Within rev-vdW-DF2//r²SCAN+rVV10, bis(N,N'-diisopropylacetamidinato)magnesium adsorbed on α-cristobalite SiO2(101) with 4.9 single silanols per nm² (coverage 0.61 × 10¹⁴ cm⁻², molecular state) (remark: the same calculation in r2SCAN+rVV10 missed its lab check; at best metastable, as a reacted form is lower in r2SCAN+rVV10) is found to have an E_ads (negative for stable adsorption) of -1.39 eV.
NH3 adsorbed on Si(111), with one CH3 on each top Si atom (coverage 0.87 per nm², intact) was studied in ωB97M-V//r²SCAN+rVV10 (remark: not checked against measurements), where its E_ads (negative for stable adsorption) equals -0.14 eV.
Within ωB97M-V//r²SCAN+rVV10, NEtMe2 adsorbed on hydroxylated α-Al2O3(0001), with 15.3 bridging OH per nm² (coverage 0.73 per nm², intact) (remark: not checked against measurements) is found to have an E_ads (negative for stable adsorption) of -0.77 eV.
Within ωB97M-V//r²SCAN+rVV10, AlEt3 adsorbed on fluorinated monoclinic HfO2(-111), with 18.3 F per nm² (coverage 0.76 × 10¹⁴ cm⁻², molecular state) (remark: not checked against measurements; partly dissociated, with a bond stretched by over 18%; counts from the monomer, though the vapour can be largely dimers; the surface is metastable, as it has a lower form; a bond of the surface opens) is found to have an E_ads (negative for stable adsorption) of -1.38 eV.